## ZnMoO4 (space group P2/c)
DFT (r2SCAN) results
ρ: 5.72 g cm⁻³
formation energy ΔEcp relative to the most competing phases: -26 meV atom⁻¹
E_coh: 5.06 eV/atom
measured: ZnMoO4 (P-1): density 4.34 g/cm³

## tetragonal CsLi2Pt6In9 (space group P4/nmm)
DFT (r2SCAN) results
ρ: 9.59 g cm⁻³
formation energy ΔEcp relative to the most competing phases: 94 meV atom⁻¹
E_coh: 3.81 eV/atom
DOS at EF: 0.32 per eV per atom

## trigonal MgPd3Te4 (space group P-3m1)
DFT (r2SCAN) results
ρ: 7.80 g cm⁻³
formation energy ΔEcp relative to the most competing phases: 99 meV atom⁻¹
E_coh: 3.33 eV/atom
DOS at EF: 0.50 per eV per atom

## anatase hafnium dioxide
DFT (r2SCAN) results
ρ: 8.32 g cm⁻³
E_coh: 7.78 eV/atom
measured: HfO2 (phase not stated): cohesive energy 7.98 eV per atom (atomization enthalpy at 298 K, from measured heats, thermochemical cycle); HfO2 (tetragonal, P42/nmc): density 10010 kg/m³

## VC (space group P4/mmm)
DFT (r2SCAN) results
ρ: 5.72 g cm⁻³
E_coh: 6.51 eV/atom
DOS at EF: 0.581 per eV per atom
measured: VC (Fm-3m): density 5.77 g/cm³ (specific gravity), cohesive energy 338 kcal/mol

## Y10Pt5Bi (space group P4/nbm)
DFT (r2SCAN) results
ρ: 8.53 g cm⁻³
formation energy ΔEcp relative to the most competing phases: 28 meV atom⁻¹
E_coh: 5.52 eV/atom
DOS at EF: 0.88 per eV per atom

## monoclinic TiTaGeSi3 (space group C2)
DFT (r2SCAN) results
ρ: 7.30 g cm⁻³
formation energy ΔEcp relative to the most competing phases: 69 meV atom⁻¹
E_coh: 5.51 eV/atom
DOS at EF: 0.22 per eV per atom

## monoclinic K15N16HO16F32 (space group Cm)
r2SCANh results
ρ: 2.23 g cm⁻³
formation energy ΔEcp relative to the most competing phases: 14 meV atom⁻¹

## trigonal Zr5In2C3H2 (space group P3m1)
DFT-PBEsol results
ρ: 6.84 g cm⁻³
formation energy ΔEcp relative to the most competing phases: 15 meV atom⁻¹
DOS at EF: 0.28 per eV per atom

## hexagonal Cu3Tl2Sn (space group P6/mmm)
DFT (r2SCAN) results
ρ: 10.00 g cm⁻³
formation energy ΔEcp relative to the most competing phases: 192 meV atom⁻¹
E_coh: 2.99 eV/atom
DOS at EF: 0.37 per eV per atom

## Ag3Sb (space group Pmmn)
DFT (r2SCAN) results
ρ: 9.50 g cm⁻³
formation energy ΔEcp relative to the most competing phases: 44 meV atom⁻¹
E_coh: 2.74 eV/atom
DOS at EF: 0.20 per eV per atom
measured: Ag3Sb (phase not stated): density 9.88 g/cm³

## monoclinic Be2InAsTe2 (space group Cc)
r2SCAN+rVV10 results
ρ: 5.31 g cm⁻³
formation energy ΔEcp relative to the most competing phases: 13 meV atom⁻¹
E_coh: 3.50 eV/atom

## orthorhombic CuInHfS4 (space group Imma)
r2SCAN+rVV10 results
ρ: 5.67 g cm⁻³
formation energy ΔEcp relative to the most competing phases: 16 meV atom⁻¹
E_coh: 4.80 eV/atom

## cubic ordered In1.5Ga0.5O3 (space group Ia-3)
r2SCAN+rVV10 results
ρ: 6.97 g cm⁻³
formation energy ΔEcp relative to the most competing phases: 38 meV atom⁻¹
E_coh: 4.74 eV/atom

## monoclinic AlV2Se4 (space group P2_1/m)
r2SCAN+rVV10 results
ρ: 4.98 g cm⁻³
formation energy ΔEcp relative to the most competing phases: 30 meV atom⁻¹
E_coh: 4.49 eV/atom
DOS at EF: 0.44 per eV per atom

## Tl3Zr4Te5 (space group P-6m2), no spin
r2SCAN+rVV10 results
ρ: 8.31 g cm⁻³
E_coh: 4.39 eV/atom
DOS at EF: 0.579 per eV per atom

## hexagonal Zr2Ta2C3As (space group P6_3/mmc)
DFT-PBEsol results
ρ: 10.25 g cm⁻³
formation energy ΔEcp relative to the most competing phases: 87 meV atom⁻¹
DOS at EF: 0.51 per eV per atom

## CdMnSiO5 (space group C2/c)
DFT (r2SCAN) results
ρ: 5.32 g cm⁻³
formation energy ΔEcp relative to the most competing phases: 35 meV atom⁻¹
E_coh: 5.11 eV/atom

## monoclinic KSc30Se45 (space group C2/m)
DFT (r2SCAN) results
ρ: 4.04 g cm⁻³
formation energy ΔEcp relative to the most competing phases: 36 meV atom⁻¹
E_coh: 5.03 eV/atom
DOS at EF: 0.18 per eV per atom

## tetragonal BaIrSi3 (space group I4mm)
DFT (r2SCAN) results
ρ: 7.09 g cm⁻³
formation energy ΔEcp relative to the most competing phases: 66 meV atom⁻¹
E_coh: 5.19 eV/atom
DOS at EF: 0.34 per eV per atom

## orthorhombic La2Pt (space group Pnnm)
DFT (r2SCAN) results
ρ: 7.62 g cm⁻³
formation energy ΔEcp relative to the most competing phases: 96 meV atom⁻¹
E_coh: 5.33 eV/atom
DOS at EF: 0.93 per eV per atom

## cubic HfCo15Ga16 (space group Fm-3m)
DFT (r2SCAN) results
ρ: 9.31 g cm⁻³
formation energy ΔEcp relative to the most competing phases: 65 meV atom⁻¹
E_coh: 3.99 eV/atom
DOS at EF: 0.29 per eV per atom

## tetragonal MgAl2GeAs4 (space group I-42m)
DFT (r2SCAN) results
ρ: 3.95 g cm⁻³
formation energy ΔEcp relative to the most competing phases: 11 meV atom⁻¹
E_coh: 3.52 eV/atom

## trigonal BaThZn2Si2 (space group P-3m1)
DFT (r2SCAN) results
ρ: 6.49 g cm⁻³
formation energy ΔEcp relative to the most competing phases: 13 meV atom⁻¹
E_coh: 3.94 eV/atom
DOS at EF: 0.56 per eV per atom

## monoclinic Ni2ZnGa (space group P2_1)
DFT (r2SCAN) results
ρ: 8.67 g cm⁻³
formation energy ΔEcp relative to the most competing phases: 77 meV atom⁻¹
E_coh: 3.66 eV/atom
DOS at EF: 0.49 per eV per atom

## tetragonal Cu2ZnGeTe4 (space group I-42m)
r2SCAN+rVV10 results
ρ: 6.00 g cm⁻³
formation energy ΔEcp relative to the most competing phases: 13 meV atom⁻¹
E_coh: 3.19 eV/atom
measured: density 6.067 g/cm³ (stannite, 300 K, X-ray)

## orthorhombic WIr2 (space group Pnma)
DFT (r2SCAN) results
ρ: 21.50 g cm⁻³
formation energy ΔEcp relative to the most competing phases: -22 meV atom⁻¹
E_coh: 7.77 eV/atom
DOS at EF: 0.25 per eV per atom

## monoclinic ordered In0.5GaAl0.5O3 (space group C2/c)
DFT (r2SCAN) results
ρ: 5.69 g cm⁻³
formation energy ΔEcp relative to the most competing phases: 38 meV atom⁻¹
E_coh: 5.17 eV/atom

## Ta36InSi17C18 (space group P-6m2)
DFT (r2SCAN) results
ρ: 12.22 g cm⁻³

## orthorhombic Ca7YCr7SiO32 (space group I222)
r2SCAN+U results
ρ: 3.27 g cm⁻³
formation energy ΔEcp relative to the most competing phases: 32 meV atom⁻¹

## tetragonal BiInSn6Te8 (space group P4/mmm)
DFT (r2SCAN) results
ρ: 6.56 g cm⁻³
formation energy ΔEcp relative to the most competing phases: 28 meV atom⁻¹
E_coh: 2.91 eV/atom
DOS at EF: 0.14 per eV per atom

## tetragonal Au2Cr3O12 (space group I4_1/a)
r2SCAN+U results
ρ: 2.73 g cm⁻³
formation energy ΔEcp relative to the most competing phases: 120 meV atom⁻¹